formula	symmetry	case	method	remark	result	lab value
Rb2MgMnF6	P4/mmm	+0.5% biaxial strain in the (001) plane	HSE06+BSE	not the ground state	lowest direct exciton binding energy 2.009 eV; n(589 nm) with excitonic effects 1.470	-
palmierite-type Ba$_{3}$P$_{2}$O$_{8}$	-	-	HSE06+BSE	-	lowest direct exciton binding energy 0.826 eV; n(589 nm) with excitonic effects 1.855	refractive index = 1.645 (at 589 nm, greatest principal value)
RbAuS$_{2}$O$_{8}$	P-1	-	G0W0+BSE	-	lowest direct exciton binding energy 2.616 eV; energy of the first bright exciton 4.665 eV; n(589 nm) with excitonic effects 1.726	-
C$_{5}$H$_{12}$Te$_{4}$	I-4	-	HSE06+BSE	-	lowest direct exciton binding energy 1.041 eV	-